Calculated properties

r2SCAN+rVV10 gives the reaction [C4H12NSi]* + Ru(acac)2(CO)2 → [C4H12NSi]Ru(acac)2(CO)* + CO (Ru(acac)2(CO)2 = bis(acetylacetonato)dicarbonylruthenium) at a full inhibitor layer of bis(dimethylamino)dimethylsilane (bound by SiMe2(NMe2)2 + H* → SiC4H12N* + C2H7N; 2.1 per nm²), less one molecule per cell, on amorphous SiO₂ surface bearing 4.1 OH groups per nm² (in-plane cell area 1.45 nm²) (remark: not checked against measurements; one patch of a glass that a learned potential made; the reference layer relaxed to a lower form; the slab has a lower form) a TS energy relative to separated reactants of 1.31 eV, a transition-state energy relative to the adsorbed state of 2.39 eV, an energy change of reaction from isolated reactants to adsorbed products of 0.42 eV and an E(separated products) − E(separated reactants) of 0.42 eV.